First-principles data

Ag1 Au3 In8 [P422, no. 89]
functional: DFT (LDA)
ΔH$_{f}$: -0.2 eV atom⁻¹

rock-salt ZrN [Fm-3m, no. 225]
functional: DFT (PBEsol)
ΔH$_{f}$: -2.0 eV atom⁻¹
expt.: formation enthalpy = -87 kcal/mol (298 K)

Hf5 Zn1 [Cmmm, no. 65]
functional: hybrid DFT (HSE06)
remark: doubtful: it includes the strain energy of another functional's geometry
ΔH$_{f}$: 0.0 eV atom⁻¹

Al3 Mn4 Zn1 [I4/mmm, no. 139]
functional: SOGGA
remark: doubtful: it includes the strain energy of another functional's geometry
ΔH$_{f}$: -0.1 eV atom⁻¹

Cd1 Cl4 K2 [C2/m, no. 12]
functional: r²SCAN+D3(BJ)
remark: doubtful: it relaxed to a cell whose proportions differ from the given one's by over 8%
ΔH$_{f}$: -1.9 eV atom⁻¹

ilmenite-type MgSnO$_{3}$
functional: RPA@r²SCAN
ΔH$_{f}$: -2.4 eV atom⁻¹

Al2 Au1 Mg8 [Immm, no. 71]
functional: OFR2
remark: doubtful: it includes the strain energy of another functional's geometry
ΔH$_{f}$: -0.1 eV atom⁻¹

Mo4 Se10 W1 [Cm, no. 8]
functional: PET-OMat-S+D3(BJ) (machine-learned potential)
ΔH$_{f}$: -0.7 eV atom⁻¹

Hg2 Mg1 S1 Se1 Te1 [Cm, no. 8]
functional: r²SCAN-L
ΔH$_{f}$: -0.5 eV atom⁻¹

La4 O1 Sn2 [I4/mmm, no. 139]
functional: OFR2
remark: doubtful: it includes the strain energy of another functional's geometry
ΔH$_{f}$: -1.4 eV atom⁻¹

Ag8 Sn1 [I4/mmm, no. 139]
functional: hybrid DFT (HSE06)
remark: doubtful: it includes the strain energy of another functional's geometry
ΔH$_{f}$: 0.0 eV atom⁻¹

Ni1 Si2 Y1 Zn1 [I-4m2, no. 119]
functional: hybrid DFT (HSE06)
remark: doubtful: it includes the strain energy of another functional's geometry
ΔH$_{f}$: -0.7 eV atom⁻¹

Ag1 F6 Rb2 Sc1 [R-3, no. 148]
functional: DFT (PBEsol)
ΔH$_{f}$: -2.9 eV atom⁻¹

Co3 Fe2 Mn2 Ni9 [Pmm2, no. 25]
functional: PET-OMat-S (machine-learned potential)
ΔH$_{f}$: -0.1 eV atom⁻¹

Ba1 Br3 Rb1 [Pmmn, no. 59]
functional: DFT (LDA)
remark: doubtful: it includes the strain energy of another functional's geometry
ΔH$_{f}$: -2.3 eV atom⁻¹

Al2 As4 Ba2 Mg1 [C2/m, no. 12]
functional: hybrid DFT (HSE06)
remark: doubtful: it includes the strain energy of another functional's geometry
ΔH$_{f}$: -1.0 eV atom⁻¹

Ge1 P6 Si2 Zn3 [C2, no. 5]
functional: hybrid DFT (HSE06)
ΔH$_{f}$: -0.3 eV atom⁻¹

B1 Ga4 P4 Sb1 [R3m, no. 160]
functional: MACE-MPA-0 (machine-learned potential)
ΔH$_{f}$: -0.1 eV atom⁻¹

As1 K1 Li2 [R-3m, no. 166]
functional: PET-OMat-S (machine-learned potential)
ΔH$_{f}$: -0.6 eV atom⁻¹

Hf1 N3 Nb1 Ti1 [P3m1, no. 156]
functional: hybrid DFT (HSE06)
remark: doubtful: it includes the strain energy of another functional's geometry
ΔH$_{f}$: -1.5 eV atom⁻¹

P1 Te2 Ti2 [R-3m, no. 166], two-dimensional structure, 1-layer slab
functional: rev-vdW-DF2
ΔH$_{f}$: -0.9 eV atom⁻¹

HfZrIr4 [F-43m]
functional: DFT (LDA)
ΔH$_{f}$: -0.7 eV atom⁻¹

Ga1 In1 Sb2 [Pmn2$_{1}$, no. 31]
functional: hybrid DFT (HSE06)
remark: doubtful: it includes the strain energy of another functional's geometry
ΔH$_{f}$: -0.2 eV atom⁻¹

Pt1 S6 V2 [C2/m, no. 12]
functional: r²SCAN+D3(BJ)
ΔH$_{f}$: -0.8 eV atom⁻¹